First-principles data

## Ge2Au2Te5 [P-3m1]
optB88-vdW results
remark: doubtful
D(E) averaged from about 0.2 eV below to about 0.2 eV above EF: 0.431 states/eV per atom

## Ti2Ta2NbCo5 [P4/mmm], -3% biaxial strain in the (110) plane
PBE results
D(E) averaged from about 0.2 eV below to about 0.2 eV above EF: 1.250 states/eV per atom
mean in-plane stress σ∥ (positive = tensile): -6.658 GPa

## HfZr2TiSi4 [Pm]
PBE results
D(E) averaged from about 0.2 eV below to about 0.2 eV above EF: 0.266 states/eV per atom

## FeSe, ultrathin sheet
r2SCAN results
remark: doubtful
D(E) averaged from about 0.2 eV below to about 0.2 eV above EF: 0.627 states/eV per atom

## RuPtNi2Al4 [R-3m]
WC results
D(E) averaged from about 0.2 eV below to about 0.2 eV above EF: 0.580 states/eV per atom

## Na4VO4 [I-4]
PBEsol results
D(E) averaged from about 0.2 eV below to about 0.2 eV above EF: 0.205 states/eV per atom

## MoMn [R-3m]
LAK results
remark: not the ground state
D(E) averaged from about 0.2 eV below to about 0.2 eV above EF: 1.118 states/eV per atom
average Fermi velocity: 4.519 10⁵ m/s
spin polarization around the Fermi energy: -23.23 %
max. atomic spin moment ms: 3.027 μ_B

## Sr2HfNbO6 [P4/mmm]
LDA results
D(E) averaged from about 0.2 eV below to about 0.2 eV above EF: 0.254 states/eV per atom

## ordered Hf0.8Ti0.2N [I4/mmm], +0.5% biaxial strain in the (001) plane
LDA results
D(E) averaged from about 0.2 eV below to about 0.2 eV above EF: 0.351 states/eV per atom
energy relative to the unstrained structure: 1.396 meV atom⁻¹
mean in-plane stress σ∥ (positive = tensile): 3.700 GPa

## WN [P6_3/mmc]
LDA results
D(E) averaged from about 0.2 eV below to about 0.2 eV above EF: 0.311 states/eV per atom

## Mn2CoPd [P4/mmm]
r2SCAN results
D(E) averaged from about 0.2 eV below to about 0.2 eV above EF: 0.343 states/eV per atom
average Fermi velocity: 5.458 10⁵ m/s
spin polarization around the Fermi energy: 20.78 %
max. atomic spin moment ms: 3.735 μ_B

## ordered HgS0.2Te0.8 [R3m]
LDA results
remark: doubtful
D(E) averaged from about 0.2 eV below to about 0.2 eV above EF: 0.055 states/eV per atom

## TaMoS3Te [P3m1]
LDA results
D(E) averaged from about 0.2 eV below to about 0.2 eV above EF: 0.424 states/eV per atom

## La [Im-3m], at 1 GPa
PBEsol results
D(E) averaged from about 0.2 eV below to about 0.2 eV above EF: 2.751 states/eV per atom
average Fermi velocity: 3.195 10⁵ m/s

## Ta4Ag [I4/mmm], on the lattice of W4Ag
PBEsol results
D(E) averaged from about 0.2 eV below to about 0.2 eV above EF: 0.976 states/eV per atom

## eta-Cu2In [P63/mmc]
PBE results
D(E) averaged from about 0.2 eV below to about 0.2 eV above EF: 0.202 states/eV per atom

## Zn4P2S [P4/mmm]
PW91 results
remark: doubtful
D(E) averaged from about 0.2 eV below to about 0.2 eV above EF: 0.295 states/eV per atom

## Hf2Au3Ga3 [Amm2]
LAK results
D(E) averaged from about 0.2 eV below to about 0.2 eV above EF: 0.449 states/eV per atom

## Ru2AsS [Pmm2], at 15 GPa
LDA results
D(E) averaged from about 0.2 eV below to about 0.2 eV above EF: 0.518 states/eV per atom
average Fermi velocity: 3.863 10⁵ m/s

## orthorhombic CoSb2, +2% uniaxial strain along [010], other dimensions held
PBE results
D(E) averaged from about 0.2 eV below to about 0.2 eV above EF: 0.317 states/eV per atom

## ThSbTe [P4/nmm]
r2SCAN+SOC results
D(E) averaged from about 0.2 eV below to about 0.2 eV above EF: 0.413 states/eV per atom

## Sc3V3Tl2C2 [P-4m2]
LDA results
D(E) averaged from about 0.2 eV below to about 0.2 eV above EF: 0.618 states/eV per atom
spin polarization around the Fermi energy: -9.79 %
max. atomic spin moment ms: 1.155 μ_B

## Mn3Fe3Ni4 [P4/mmm], +3.6% uniaxial strain along [110]
PBEsol results
remark: doubtful
D(E) averaged from about 0.2 eV below to about 0.2 eV above EF: 1.186 states/eV per atom
spin polarization around the Fermi energy: 31.66 %
max. atomic spin moment ms: 2.501 μ_B
energy relative to the unstrained structure: 7.737 meV atom⁻¹
uniaxial stress σ (positive in tension): 6.505 GPa

## Fe3Pt2Ni5 [C2/m], +4.5% biaxial strain in the (001) plane, other dimensions held
LDA results
D(E) averaged from about 0.2 eV below to about 0.2 eV above EF: 1.274 states/eV per atom
spin polarization around the Fermi energy: -70.06 %
max. atomic spin moment ms: 2.966 μ_B